First-principles data

gaseous GaH3(thf)⁺ (doublet, cation of: trihydrido(tetrahydrofuran)gallium) was studied in ωB97X-D3(BJ), where its minimum Ga–H distance between central atom and ligand equals 1.529 Å, its maximum Ga–H distance (central atom to ligand) equals 1.658 Å, its d(Ga–O) equals 1.918 Å, its θ_min(H–Ga–H) equals 62 degrees, its maximum bond angle θ(H-Ga-H) equals 135 degrees and its narrowest H–Ga–O angle equals 103 degrees.
gaseous GaH2(OEt) was studied in PBE0-D3(BJ), where its shortest Ga–H bond distance between the central atom and a ligand equals 1.539 Å, its d_max(Ga-H), center to ligand equals 1.550 Å, its Ga-O internuclear separation (center-ligand) equals 1.776 Å, its intrinsic atomic orbital charge on the central Ga equals 0.74 e and its atoms-in-molecules (AIM) charge of the central Ga atom equals 1.38 e.